DFT results

[r2SCAN] Ag2ScInS4 in I-4, no. 82: phonon free energy F_ph(50 K) = 32 meV per atom, phonon free energy F_ph(100 K) = 26 meV per atom, phonon free energy F_ph(200 K) = 2 meV per atom, phonon free energy F_ph(298 K) = -31 meV per atom, phonon free energy F_ph(600 K) = -177 meV per atom, phonon free energy F_ph(1000 K) = -428 meV per atom
[r2SCAN] La3Re2O10 in C2/m, no. 12: rms displacement u_rms of La along [100] at T = 298 K = 0.081 Å, La rms displacement from equilibrium along b, ⟨u_b²⟩^(1/2), at 298 K = 0.071 Å, root-mean-square displacement of lanthanum along the c axis at 298 K = 0.082 Å, rms displacement u_rms of Re along [100] at T = 298 K = 0.057 Å, Re rms displacement from equilibrium along b, ⟨u_b²⟩^(1/2), at 298 K = 0.058 Å, root-mean-square displacement of rhenium along the c axis at 298 K = 0.065 Å
[r2SCAN] Cd2GeSiP4 in I-4, no. 82, at 600 K: lattice thermal conductivity along the a axis = 5.8 W/m·K, lattice thermal conductivity along the b axis = 5.8 W/m·K, lattice thermal conductivity κ_l in the c direction = 5.4 W/m·K
[r²SCAN + SOC] LiLa2HO3 in Immm, no. 71, electrons in the conduction band: Seebeck coefficient at 600 K and a carrier concentration of 1e+18 cm⁻³ = -607 μV K⁻¹, Seebeck coefficient at 600 K and a carrier concentration of 1e+19 cm⁻³ = -409 μV K⁻¹, Seebeck coefficient at 600 K and a carrier concentration of 1e+20 cm⁻³ = -217 μV K⁻¹, Seebeck coefficient at 600 K and a carrier concentration of 1e+21 cm⁻³ = -55 μV K⁻¹
[r²SCAN + SOC] Ba3Si2P4 in C2/c, electrons (remark: The undoped crystal's own electrons and holes change the coefficient by 10 μV/K or more up to 10¹⁸ per cm³ at 900 K, and the second set's often at heavier doping and lower temperature too. Those values hang on the gap, and on giving electrons and holes the same relaxation time. r2SCAN usually makes a gap too narrow. HSE06 gives these bands a gap of 1.24 eV): Seebeck coefficient at 300 K and a carrier concentration of 1e+18 cm⁻³ = -426 μV K⁻¹, Seebeck coefficient at 300 K and a carrier concentration of 1e+19 cm⁻³ = -234 μV K⁻¹, Seebeck coefficient at 300 K and a carrier concentration of 1e+20 cm⁻³ = -84 μV K⁻¹, Seebeck coefficient at 300 K and a carrier concentration of 1e+21 cm⁻³ = -35 μV K⁻¹
[r2SCAN] La3V2N6 in I4/mmm, no. 139: mean on-site interatomic force constant (IFC) for La = 167 N/m, mean on-site interatomic force constant (IFC) for V = 329 N/m, mean on-site interatomic force constant (IFC) for N = 173 N/m
[r²SCAN+U] fergusonite CeNbO4, at 300 K: median free path of the heat carriers = 9.7 nm, median group velocity of heat-carrying phonons = 2.8 km s⁻¹, median τ of heat-carrying phonons = 3.5 ps
[r²SCAN+rVV10] Mg2In2Se5 in P-3m1, no. 164, at 300 K: lattice thermal conductivity along the a axis = 4.9 W/m·K, lattice thermal conductivity along the b axis = 4.9 W/m·K, lattice thermal conductivity κ_l in the c direction = 0.94 W/m·K